Computed values

DD-PBE0 on HSE06 geometries run on monoclinic HfO₂ [P2₁/c, monoclinic], Ti(Hf)–Lu(Hf), charge +1, spin 1, about C1 symmetry, nucleus: O with 3 Hf at 2.03 to 2.16 Å, 4.04 Å from the atom with the most spin finished: isotropic ¹⁷O hyperfine constant A_iso = -6.42 MHz, ¹⁷O anisotropic hfi parameter (A∥ − a)/2 = -6.29 MHz, CQ(¹⁷O) = -1.56 MHz, integrated spin magnetization in the atom's Voronoi volume = 0.076 electrons
PBEsol on HSE06 geometries run on monoclinic ZrO2 [P21/c], Sc on Zr's site next to Y on Zr's site, charge -1, spin 1/2, about C1 symmetry, nucleus: O with 3 Zr at 2.06 to 2.18 Å, 2.68 Å from the atom with the most spin (remark: this charge is never the stable one) finished: isotropic ¹⁷O hyperfine constant A_iso = -6.92 MHz, ¹⁷O anisotropic hfi parameter (A∥ − a)/2 = -13.7 MHz, CQ(¹⁷O) = 1.08 MHz, integrated spin magnetization in the atom's Voronoi volume = 0.088 electrons